| Crystal | Space group | Case | Method | Remark | Isotropic hf interaction constant a of ⁶⁹Ga [MHz] | Axial hyperfine coupling constant b of ⁶⁹Ga (with A∥ = a + 2b) [MHz] |
|---|---|---|---|---|---|---|
| gallium nitride | - | Ti-on-Ga substitution (TiGa), charge 0, spin 1/2, about Cs symmetry, nucleus: Ga with 4 N at 1.94 to 1.96 Å, 3.16 Å from the atom with the most spin, mean of 2 alike | HSE | the isotropic part lacks core polarization | 62.8 | 1.95 |
| beta-gallium oxide | C2/m, #12 | Co-on-Ga substitution (CoGa), charge +1, spin 1/2, on the Ga site with 6 O at a mean 2.00 Å, about Cs symmetry, nucleus: Ga with 4 O at 1.82 to 1.90 Å, 3.3 Å from the atom with the most spin | DD-PBE0 on HSE06 geometries | the isotropic part lacks core polarization | 13.0 | 1.75 |
| IGZO | P2/m, #10 | Zn-on-In antisite defect (ZnIn), Ga and Zn ordered in rows, charge +1, spin 1, on the In site with 6 O at a mean 2.19 Å, about Cs symmetry, nucleus: Ga with 5 O at 1.87 to 2.16 Å, 3.92 Å from the atom with the most spin | PBEsol on HSE06 geometries | the isotropic part lacks core polarization | -6.64 | -0.12 |
| zinc-blende GaAs | F-43m | Ga on As's site, charge +1, spin 3/2, about Td symmetry, nucleus: Ga with 3 As at 2.44 Å and 1 Ga at 2.56 Å, 2.56 Å from the atom with the most spin, mean of 4 alike | DD-PBE0 on HSE06 geometries | the ground state is unsure; the isotropic part lacks core polarization | 59.4 | 19.0 |